DFT results

crystal; space group; method; result
Sc3Zn2Ga; P4/mmm; r2SCAN; "electrons per atom (filled shells, Ga 4p) 2.6; band centre from the Fermi level (filled shells, Ga 4p) -2.45 eV"
Na4Ce3TbS8; R-3m; r2SCAN; "other spins edge below the valence band top 2.04 eV; other spins edge above the conduction band bottom 0.14 eV"